First-principles data

monoclinic HfW7 in C2/m, #12, Mo at infinite dilution by r2SCAN -> solution energy of Mo -0.80 eV, solution energy of Mo at the solubility limit -0.77 eV, V(cell with one Mo solute) − V(pristine cell) -3.9 Å3
orthorhombic Nb3Ni2Si in Imma, #74 by r2SCAN -> theoretical density 8.17 g/cc, energy above the convex hull of competing phases 93 meV per atom, atomization energy per atom 5.91 eV atom⁻¹, density of states at the Fermi level 0.86 per eV per atom
(3 3 1)-oriented cubic O3SbTl surface in Fd-3m, #227 by r2SCAN+rVV10 -> surface energy 1.04 J/m²
Mg3ZnO4 in Pm-3m by r2SCAN+rVV10 -> net magnetic moment μ 0.00 μB per atom
(0 0 1)-oriented monoclinic Au7Ga4Ni12 surface in C2/m, #12 by RPBE -> *COOH adsorption energy ΔE from RPBE -0.47 eV, *HCOO adsorption energy ΔE from RPBE -0.26 eV, COOH adsorption energy minus HCOO adsorption energy using the RPBE functional -0.21 eV
CuZn14Al9V8N32 in P1 by r2SCAN -> net magnetic moment μ 0.00 μB per atom
Co5Pt4 in P4/mmm by r2SCAN -> theoretical energy gap 0.00 eV
triclinic LiMo4Na3Se8W2 in P-1, #2 by r2SCAN -> G-modulus 30 GPa, modulus of elasticity in tension 73 GPa
Sc5In7Sn8 in P4/m by r2SCAN -> formation energy from the elements -0.30 eV atom⁻¹
Fe2Ni3Al in Cmcm by r2SCAN -> formation energy from the elements -0.26 eV atom⁻¹
triclinic Ca2O8Se3 in P-1, #2 by an optimally tuned hybrid (PBE-based, with a spin-orbit correction) -> theoretical optimally tuned hybrid-functional separation between the lowest direct gap and the fundamental gap 0.05 eV
hexagonal ordered CaTe0.5Se0.5 in P-6m2, #187 by r2SCAN+rVV10 -> net magnetic moment μ 0.00 μB per atom
Lu2ReAl3 in P63/mmc, interstitial He by r2SCAN (remark: in a cell of 12 atoms) -> Eb of one added He atom -1.85 eV, relaxation volume of one He interstitial 6.4 Å3
tetragonal As4Ge2Sn in I-4, #82, neutral germanium monovacancy (V_Ge) by r2SCAN+rVV10 -> change in net magnetic moment per vacancy 0.00 μ_B
trigonal AuN4PdRe2 in P-3m1, #164 by r2SCAN -> surface energy γ of the lowest-energy face in its most stable termination at the nitrogen-rich limit 1.22 J/m², Φ (lowest-energy face, lowest-energy termination, N-rich limit) 7.42 eV
(0 0 1)-oriented tetragonal Bi10Br10O9Pd surface in P-4, #81 by r2SCAN+rVV10 -> ionization potential 5.97 eV
monoclinic LaS6ScZr2 in C2/m, #12 by r2SCAN -> atomic volume 21.9 Å³ per atom
rhombohedral Be3CoTi4 in R-3m, #166 by r2SCAN -> atomic volume 12.9 Å³ per atom
tetragonal Mo4Pd3Ru in P4mm, #99 by PBEsol -> G-modulus 85 GPa, modulus of elasticity in tension 229 GPa
CdIn3GeN5 in P21 by the study of doping limits (r2SCAN, against HSE06's band edges) -> EC − EF at the n-type doping limit -1.72 eV, lowest Fermi level attainable by p-type doping, referenced to the VBM 2.25 eV
(01-11)-oriented trigonal O2PZr2 surface in P-3m1, #164 by r2SCAN -> surface energy 0.68 J/m²
orthorhombic AlBrS in Pmmn, #59 by HSE06 -> theoretical direct band gap 3.26 eV, theoretical SOC-corrected band gap 2.91 eV
Fe2TcTl in I4/mmm by r2SCAN -> G-modulus 60 GPa, modulus of elasticity in tension 156 GPa
monoclinic O8RbSbTa2 in P2/c, #13 by r2SCAN+rVV10 -> theoretical density 6.87 g/cc, energy above the convex hull of competing phases 82 meV per atom, atomization energy per atom 6.12 eV atom⁻¹
half-Heusler RuTeZr by HSE06 -> theoretical direct band gap 1.75 eV
(1 1 -2)-oriented monoclinic HO5Rb5Si surface in C2/m, #12, alternative termination by r2SCAN (remark: may be polar) -> surface energy 0.50 J/m²
triclinic Al2Ni7O10 in P-1, #2 by r2SCAN+U -> formation energy from the elements -1.74 eV atom⁻¹
VW12Pb in I4/mmm by r2SCAN -> mean specific surface energy of the Wulff polyhedron 0.62 J/m², fraction of the Wulff shape covered by the predominant {hkl} family 86 %, flatness of the equilibrium crystal habit 11.93, equilibrium crystal shape (ECS) elongation 1, ECS sphericity 0.40
KGdCuWO6 in P21 by HSE06 -> highest magnetic moment on any atom 6.86 μ_B, magnetization 0.00 T, energy change from FM to the most stable non-FM ordering -3 meV per magnetic atom
Cs2Cu4ScReTe4Se4 in C2, neutral Cu vacancy by r2SCAN -> change in net magnetic moment per vacancy 1 μ_B
rhombohedral Ga3IrRu3Zn in R-3m, #166 by r2SCAN -> theoretical energy gap 0.00 eV
hexagonal Ba3HfS3Se4Sn in P6_3, #173 by r2SCAN+rVV10 -> G-modulus 15 GPa, modulus of elasticity in tension 40 GPa